Compound, Symmetry, System, Functional, Result
ScIn3S6, R-3, +1% biaxial strain in the (10-10) plane, r²SCAN, mean atomic volume 22.3 Å^3/atom
FeCo2Ga, Fm-3m, -, HISS, electronic density of states near the Fermi level (within about 0.2 eV) 0.394 states/eV per atom; spin polarization near EF -46.05 %; largest local spin magnetic moment μ_spin 3.350 μ_B